compound; space group; case; method; result; expt.
vanadium(IV) oxide; No. 205; -; DFT-PBEsol; calculated bandgap 0.00 eV; VO2 (monoclinic M1, P21/c): optical gap = 0.6 eV (insulating phase)
Fe5Co2Ni5; No. 12; +3.38% shear strain between [010] and [001]; r²SCAN+rVV10; net magnetization 1.79 μB per atom; -